Simulation summary

- amorphous Si3N4 film surface with NH2 and NH site densities of 4.3 and 4.3 nm⁻², respectively, reaction [C6H4N3]* + Ru(tmm)(CO)3 → [C6H4N3]Ru(tmm)(CO)2* + CO (Ru(tmm)(CO)3 = tricarbonyl(trimethylenemethane)ruthenium) at a full inhibitor layer of benzotriazole (bound by benzotriazole + NH2* → C6H4N3* + NH3; 3.4 per nm²), 1.16 nm² cell, gas at 10 Pa: transition-state theory on optB88-vdW//r2SCAN+rVV10 (remark: not checked against measurements; from a constrained structure, not a true saddle; its edge-sharing tetrahedra may be unusually reactive; one patch of a glass that a learned potential made; the final products' energy is unknown; the slab has a lower form; with estimated vibrations) log10 of the net turnover frequency in s⁻¹ at 150 °C, neglecting competing reactions -38.5, log10 of the net turnover frequency in s⁻¹ at 250 °C, neglecting competing reactions -31.2, log10 of the net turnover frequency in s⁻¹ at 350 °C, neglecting competing reactions -26.2